Crystal  Method  Combined strain energy of the magnetic and cap layers [J m⁻²]
−0.5%-strained Rh/Ni<sub>2</sub>/Co<sub>1</sub>/Re<sub>1</sub> multilayer  DFT-PBEsol  1.56